First-principles data

| Compound | Symmetry | Case | Theory | Result |
|---|---|---|---|---|
| Ge2VSbS5 | P3m1 | - | HSEsol | largest local magnetic moment (spin contribution) 1.839 μ_B |
| CuCo5S8 | F-43m | +1% biaxial strain in the (111) plane | GGA-PBEsol | atomic volume 14.2 Å^3/atom |
| Li3Ti2Zn3 intermetallic | P4mm | in the unit cell of Li3Mn2Zn3 | GGA-PBE | nearest-neighbor distance averaged over all atoms 2.665 angstrom; average Ti-site bond length (13 nearest neighbors) 2.832 angstrom |
| Zr6TiTe2 | P-62m | - | GGA-PBE | near-Fermi-level density of states (DOS, window half-width ≈ 0.2 eV) 0.875 states/eV per atom |